r2SCAN gives the point defect Hg_Ge in tetragonal germanium dioxide (net spin 1 μB at charge +1 and 2 μB at charge 0) (remark: one charge would lose its carrier to a band; the carrier changes its orbital on the way; from an extrapolated curve; such barriers missed their lab check, and real ones can be far lower) a Marcus capture barrier (electron capture at charge +1) of 1.20 eV and a Marcus capture barrier (hole capture at charge 0) of 0.21 eV.
PBEsol ΔSCF on r²SCAN+rVV10 geometries gives a Cl atom (in Cl2Zr; bonded to Zr; one of 2 alike) of the adsorbed product of the step O-H* + O-ZrCl3* → (O)2ZrCl2* + HCl (earlier: ZrCl4 binds at O-H and loses Cl as HCl) on α-cristobalite SiO2(101) with 4.9 single silanols per nm² (coverage 0.61 per nm²) (remark: not checked against measurements; the product may have lower forms) a core-level Cl 2p3/2 binding-energy shift (relative to Cl bonded to Zr in gaseous ZrCl4) of -1.03 eV.
r²SCAN on HSE06 geometries predicts that the point defect Ca_Ga in gallium nitride (GaN) (charge +1, spin 1, about Cs symmetry) has a net spin on all the Ca atoms of 0.07 electrons, a net spin on all the Ga atoms of -0.06 electrons and a net spin on all the N atoms of 1.99 electrons.
PBEsol on rescaled r²SCAN geometries predicts that a free-standing 0.22 nm thick (0001) film of TaSi2 [P6222] (1 atomic layer) (remark: not checked against measurements; the relaxation wasn't fully converged) has an excess energy over the bulk crystal (0 K) of 2.156 eV/atom and an excess energy per nominal surface area (0 K) of 2.63 J/m².
r²SCAN+rVV10 predicts that the band of the bend of CH bonded to two C and Rh (the 2nd highest in wavenumber of 6 such; one mode per cell) at the reacting site before the step C5H5* + H* → CpH (earlier: CpH dissociates at a bond to H) on clean (111) surface of rhodium (1.0 nm² cell) (remark: such values missed their lab check in r2SCAN+rVV10) has a harmonic wavenumber of 1250 cm-1 and a harmonic wavenumber with D in place of H of 975 cm-1.
one-shot HSE06 on r²SCAN+rVV10 orbitals and geometries predicts that a freestanding (110)-oriented rutile TiO2 (P42/mnm) film 6 cation layers thick (2×1 cell, bare, doped with 2 Ga for Ti and 1 O vacancy per 38 Å² cell, dopants in the second cation layer) (remark: not checked against measurements; the k-mesh can miss a band edge) has an ionisation energy (face near the dopants) of 8.74 eV and an ionisation energy (far face) of 8.34 eV.
PW6B95-D3(BJ)//ωB97X-D3(BJ) gives the gas-phase protolysis TaCp(CO)4 + HCOOH → Ta(HCOO)(CO)4 + CpH (remark: the same calculation in ωB97M-V missed its lab check on transition metals' reaction enthalpies) a reaction enthalpy at 298 K of 90.5 kJ/mol.
HSE06 predicts that vacant O site near the boundary between non-crystalline La2O3 and non-crystalline HfO2 (1.2 Å into the amorphous La2O3 from interface 1, at a site bonded to 1 Hf + 3 La, Fermi level at the VBM of amorphous La2O3, against O2 molecules) (remark: one site in one model; includes a wider rearrangement of the stack; not converged with the cell's size; a lower structure may be missing; not checked against measurements) has a formation energy (charge +2) of -0.45 eV.